Calculated properties

trigonal InGa<sub>2</sub>Al<sub>3</sub>N<sub>6</sub> (P3m1, no. 156), applied [1-100]–[0001] shear of +2.25% by MACE-MPA-0 (machine-learned potential) -> elastic strain energy 1.347 meV per atom, shear stress 1.616 GPa
orthorhombic MoReS<sub>2</sub>Te<sub>2</sub> (Imm2, no. 44), -1.5% (001) biaxial strain by PET-OMAD-S (machine-learned potential) -> elastic strain energy 3.052 meV per atom, average in-plane stress (σ<sub>xx</sub> + σ<sub>yy</sub>)/2 (tensile > 0) -1.637 GPa
tetragonal Mn<sub>2</sub>Co<sub>3</sub>Ni<sub>3</sub> (P-4m2, no. 115), uniaxially strained by +2% along [001], zero transverse strain by PBE (remark: doubtful) -> elastic strain energy 2.718 meV per atom
Cd2HgZnS4 (P3m1), +1.6% biaxial strain in the (0001) plane, other dimensions held by PET-OMAD-S (machine-learned potential) -> elastic strain energy 5.010 meV per atom, average in-plane stress (σ<sub>xx</sub> + σ<sub>yy</sub>)/2 (tensile > 0) 2.043 GPa
AlH3 (Pnnm), +2% uniaxial strain along [100] by PBEsol -> elastic strain energy 0.761 meV per atom, longitudinal stress in uniaxial tension (+) or compression (−) 1.440 GPa
monoclinic Co<sub>3</sub>Pd<sub>2</sub>Ni<sub>3</sub> (Pm, no. 6), +2% (001) biaxial strain by MACE-MPA-0 (machine-learned potential) -> elastic strain energy 10.20 meV per atom, average in-plane stress (σ<sub>xx</sub> + σ<sub>yy</sub>)/2 (tensile > 0) 6.276 GPa
orthorhombic HfTiN (Cmmm, no. 65), [001] axis strained uniaxially by +2.4% by PET-OMat-S (machine-learned potential) -> elastic strain energy 8.345 meV per atom, longitudinal stress in uniaxial tension (+) or compression (−) 7.812 GPa
tetragonal SnGeSi<sub>14</sub> (P-42m, no. 111), -0.8% (001) biaxial strain by PBE -> elastic strain energy 1.393 meV per atom, average in-plane stress (σ<sub>xx</sub> + σ<sub>yy</sub>)/2 (tensile > 0) -1.273 GPa
NaBiF2Br2 (P4mm), -1% biaxial strain in the (001) plane by PBE -> elastic strain energy 0.711 meV per atom, average in-plane stress (σ<sub>xx</sub> + σ<sub>yy</sub>)/2 (tensile > 0) -0.489 GPa
hexagonal HfZr<sub>3</sub> (P6<sub>3</sub>/mmc, no. 194), -0.8% (0001) biaxial strain by PBEsol (remark: doubtful) -> elastic strain energy 1.490 meV per atom
Ge4SnSiN8 (R3m), +1% biaxial strain in the (0001) plane by PET-OMat-S+D3(BJ) (machine-learned potential) -> elastic strain energy 3.442 meV per atom, average in-plane stress (σ<sub>xx</sub> + σ<sub>yy</sub>)/2 (tensile > 0) 5.278 GPa
orthorhombic RuPdGe<sub>2</sub> (Pmn2<sub>1</sub>, no. 31), +1.5% (100) biaxial strain by PET-OMat-S (machine-learned potential) -> elastic strain energy 4.725 meV per atom, average in-plane stress (σ<sub>xx</sub> + σ<sub>yy</sub>)/2 (tensile > 0) 3.219 GPa
rhombohedral ZrSiC<sub>2</sub> (R3m, no. 160), [0001] axis strained uniaxially by +2.25% by PET-MAD-S 1.6+D3(BJ) (machine-learned potential) -> elastic strain energy 6.102 meV per atom, longitudinal stress in uniaxial tension (+) or compression (−) 6.650 GPa
2H-SiC (P63mc), -1.5% biaxial strain in the (0001) plane by PBE -> elastic strain energy 9.132 meV per atom, average in-plane stress (σ<sub>xx</sub> + σ<sub>yy</sub>)/2 (tensile > 0) -9.355 GPa
monoclinic GeSiAs<sub>2</sub>O (Cc, no. 9), -2.4% (100) biaxial strain by PET-MAD-S 1.6 (machine-learned potential) -> elastic strain energy 4.318 meV per atom, average in-plane stress (σ<sub>xx</sub> + σ<sub>yy</sub>)/2 (tensile > 0) -1.458 GPa
Ga3Al3P4As2 (Pmm2), -1% uniaxial strain along [010] by PBE -> elastic strain energy 0.788 meV per atom, longitudinal stress in uniaxial tension (+) or compression (−) -1.211 GPa
In2CoNiBi2 (R3m), +1.5% uniaxial strain along [0001] by PET-OMat-S (machine-learned potential) -> elastic strain energy 0.586 meV per atom, longitudinal stress in uniaxial tension (+) or compression (−) 0.563 GPa
C54 TiGe2 (Fddd), +0.75% uniaxial strain along [010] by MACE-MPA-0 (machine-learned potential) -> elastic strain energy 0.686 meV per atom, longitudinal stress in uniaxial tension (+) or compression (−) 1.815 GPa
monoclinic AlPO<sub>4</sub> (P2<sub>1</sub>, no. 4), -1.5% (010) biaxial strain by PBE -> elastic strain energy 1.412 meV per atom, average in-plane stress (σ<sub>xx</sub> + σ<sub>yy</sub>)/2 (tensile > 0) -0.809 GPa
rutile TiO2 (P42/mnm), -3% biaxial strain in the (001) plane, other dimensions held by Buckingham (force field) -> elastic strain energy 34.61 meV per atom, average in-plane stress (σ<sub>xx</sub> + σ<sub>yy</sub>)/2 (tensile > 0) -19.75 GPa
WMo<sub>3</sub>SSe<sub>7</sub>, nanosheet, -1% in-plane biaxial strain by Stillinger-Weber (force field) -> elastic strain energy 2.752 meV per atom, avg. in-plane σ<sub>2D</sub> (tension > 0) -1.445 N/m
orthorhombic NaLaZr<sub>2</sub>O<sub>6</sub> (Pmma, no. 51), +2.4% (010) biaxial strain by PBE -> elastic strain energy 14.05 meV per atom, average in-plane stress (σ<sub>xx</sub> + σ<sub>yy</sub>)/2 (tensile > 0) 6.687 GPa
rock-salt NaF (Fm-3m), +1.5% biaxial strain in the (111) plane, other dimensions held by LDA -> elastic strain energy 1.987 meV per atom, average in-plane stress (σ<sub>xx</sub> + σ<sub>yy</sub>)/2 (tensile > 0) 1.817 GPa
monoclinic Ga<sub>4</sub>N<sub>2</sub>PAs (Pm, no. 6), +1.6% (010) biaxial strain by PET-OMat-S (machine-learned potential) -> elastic strain energy 4.643 meV per atom, average in-plane stress (σ<sub>xx</sub> + σ<sub>yy</sub>)/2 (tensile > 0) 2.664 GPa
CoTa2O6 (C2/m), -1.6% biaxial strain in the (001) plane by CHGNet 0.3.0 (machine-learned potential) -> elastic strain energy 4.042 meV per atom, average in-plane stress (σ<sub>xx</sub> + σ<sub>yy</sub>)/2 (tensile > 0) -3.147 GPa
orthorhombic HfTiSi<sub>4</sub> (Amm2, no. 38), uniaxially strained by +1.5% along [100], zero transverse strain by PET-OMat-S (machine-learned potential) -> elastic strain energy 2.760 meV per atom, longitudinal stress in uniaxial tension (+) or compression (−) 3.755 GPa
cubic NbWCo<sub>4</sub> (F-43m, no. 216), [110] axis strained uniaxially by -2.25% by MACE-MPA-0 (machine-learned potential) -> elastic strain energy 4.736 meV per atom, longitudinal stress in uniaxial tension (+) or compression (−) -5.471 GPa
AuCu3Sn4 (C2/m), -2.25% biaxial strain in the (001) plane, other dimensions held by PET-MAD-S 1.6 (machine-learned potential) -> elastic strain energy 12.55 meV per atom, average in-plane stress (σ<sub>xx</sub> + σ<sub>yy</sub>)/2 (tensile > 0) -4.816 GPa
monoclinic Ti<sub>3</sub>GeO<sub>8</sub> (Cm, no. 8), -3% (100) biaxial strain by GFN1-xTB (tight binding) -> elastic strain energy -5.171 meV per atom, average in-plane stress (σ<sub>xx</sub> + σ<sub>yy</sub>)/2 (tensile > 0) -1.423 GPa
monoclinic RuPdNi<sub>2</sub>Ge<sub>4</sub> (Pm, no. 6), +2.25% (100) biaxial strain by MACE-MPA-0 (machine-learned potential) -> elastic strain energy 6.981 meV per atom, average in-plane stress (σ<sub>xx</sub> + σ<sub>yy</sub>)/2 (tensile > 0) 3.266 GPa
monoclinic HfZr<sub>2</sub>TiO<sub>8</sub> (Cm, no. 8), (010) plane strained biaxially by +1.5%, remaining dimensions unchanged by PBEsol -> elastic strain energy 7.263 meV per atom, average in-plane stress (σ<sub>xx</sub> + σ<sub>yy</sub>)/2 (tensile > 0) 5.931 GPa
rhombohedral ScAlIn<sub>2</sub>O<sub>6</sub> (R3, no. 146), +1.2% (10-10) biaxial strain by PBEsol -> elastic strain energy 2.664 meV per atom, average in-plane stress (σ<sub>xx</sub> + σ<sub>yy</sub>)/2 (tensile > 0) 3.432 GPa